Calculated properties

## amorphous form of InGaZnO4, In atom (bonded to 5 O; 3.30 Å from the defect) at interstitial H (charge -1; as H on metal; nearest metals In at 1.8 Å, In at 2.0 Å, Ga at 3.0 Å, Ga at 3.0 Å and In at 3.1 Å)
DFT-r2SCAN results
remark: not checked against measurements; a learned potential made the glass; usually not the lowest form at this charge; includes a lasting rearrangement of the glass; without the cell's charged background, about 0.2 eV higher per unit of positive charge; with the core hole its sign may differ
In 1s XPS binding energy shift (initial-state approximation) referenced to the mean of all In sites in the defect-free film: -0.27 eV
In 1s binding energy shift in the initial-state approximation, relative to the same atom without the defect: -0.03 eV